Calculated properties

* rhombohedral MgCdZn2S4 (R3m, No. 160), -3.6% uniaxial strain parallel to [11-20]: PBEsol+U computed minimum direct energy gap 1.550 eV
* monoclinic Ti2TaW5 (C2/m, No. 12), +4.5% equibiaxial strain in (001), other strain components zero: LDA mean density of states in a window of roughly ±0.2 eV centred on EF 0.959 states/eV per atom
* YZrZnCd (I4/mmm): r²SCAN computed E_gap 0.00 eV
* tetragonal Ca3AgIn2 (P4/mmm, No. 123): r²SCAN+D3(BJ)-ATM cell volume per atom 26.7 A^3/atom